1. (0001)-oriented LiAg₃ surface (P6₃/mmc), slab thickness = 11.7 Å: PBEsol electronic density of states at the Fermi level N(EF) 0.361 states/eV per atom
2. SbGaSe₂Te (R3m), 2D sheet, 2-layer-thick film: PBE electronic density of states at the Fermi level N(EF) 0.167 states/eV per atom
3. hexagonal Ag2O (P-3m1): r2SCAN+rVV10 electronic density of states at the Fermi level N(EF) 0.621 states/eV per atom, mean Fermi velocity ⟨vF⟩ 3.822 10⁵ m/s
4. (0 1 0)-oriented HgPb₂Sn surface (Cm), slab thickness = 6.8 Å: PBEsol (remark: doubtful) electronic density of states at the Fermi level N(EF) 0.379 states/eV per atom
5. (1 1 0)-oriented cobalt surface (Fm3̄m), slab thickness = 13.7 Å: PBE electronic density of states at the Fermi level N(EF) 1.166 states/eV per atom, near-EF spin polarization -72.73 %, largest local magnetic moment (spin contribution) 1.928 μ_B
6. (1 1 0)-oriented CsCl-type MgSc surface, slab thickness = 5.0 Å: WC (remark: doubtful) electronic density of states at the Fermi level N(EF) 1.704 states/eV per atom
7. TaNbC2 (P-6m2), (11-20) surface, 9.2 Å film: SCAN electronic density of states at the Fermi level N(EF) 0.285 states/eV per atom
8. ScSbSTe₂ (R3m): PBE+D3(BJ) electronic density of states at the Fermi level N(EF) 0.007 states/eV per atom
9. PtNiGeSi, thin film exposing the (010) face, ~12 Å thick, outermost Pt replaced by Pd: WC electronic density of states at the Fermi level N(EF) 0.509 states/eV per atom
10. SnCuO2 (Cm): r2SCAN+rVV10 electronic density of states at the Fermi level N(EF) 0.261 states/eV per atom
11. TiGe (P6₃/mmc): LDA electronic density of states at the Fermi level N(EF) 0.228 states/eV per atom, mean Fermi velocity ⟨vF⟩ 3.433 10⁵ m/s
12. (1 1 0)-oriented ordered MnGa₀.₅Al₀.₅ surface (Pmmm), slab thickness = 10.9 Å: PBE (remark: doubtful) electronic density of states at the Fermi level N(EF) 0.689 states/eV per atom, near-EF spin polarization -23.85 %